Simulation summary

[r²SCAN] AgCuBeCl4 (I-4): cell volume per atom = 23 Å3/atom
[r²SCAN] TiNa2TeO6 (R-3), (11-20) facet, slab thickness = 5.4 Å: E_vac − E_CBM = 3.5 eV
[BEEF-vdW] Sr4CaCdN2Bi2 (P4/mmm): C44 = 39.33 GPa, polycrystalline Poisson's ratio ν (Hill average) = 0.190, longitudinal sound velocity vl (polycrystalline) = 3.954 km/s, isotropic aggregate VS = 2.447 km/s, Debye temperature ΘD from the average sound velocity = 267.3 K
[GGA-PBEsol] RhIr (Pmmn), (110) facet, slab thickness = 4.4 Å (remark: doubtful): N(E) within ~0.2 eV of EF = 1.515 states/eV per atom